DFT results

When IrBrF₂ (space group C2/m, #12) is calculated with r2SCAN+rVV10, the mean Bader basin volume (Ir) is 15.3 Å³, the mean Bader basin volume (Br) is 27.2 Å³ and the mean Bader basin volume (F) is 13.4 Å³.
When La₂Ga₂Ge (space group Cmcm, #63) is calculated with r2SCAN meta-GGA, the bulk modulus is 69 GPa.
When bilayer manganite Ca₂LaMn₂O₇ is calculated with r2SCAN+U, the mean Bader basin volume (Ca) is 12.0 Å³, the mean Bader basin volume (La) is 16.9 Å³, the mean Bader basin volume (Mn) is 6.7 Å³ and the mean Bader basin volume (O) is 12.5 Å³.
We ran r2SCAN+rVV10 on FrCu₃SeS (space group P3m1, #156) and found that its mean Bader basin volume (Fr) is 43.9 Å³, its mean Bader basin volume (Cu) is 19.8 Å³, its mean Bader basin volume (Se) is 35.9 Å³ and its mean Bader basin volume (S) is 30.1 Å³.